DFT results

* high-temperature hexagonal barium monoaluminate, [0001] axis strained uniaxially by +1.5%: GGA-PBEsol energy relative to the unstrained cell 1.848 meV/atom, uniaxial stress, positive in tension 2.847 GPa
* MgAlIn₂ (space group I4̄m2), biaxial ε_∥ = +3%, (001) plane: DFT-LDA (remark: doubtful) energy relative to the unstrained cell 5.890 meV/atom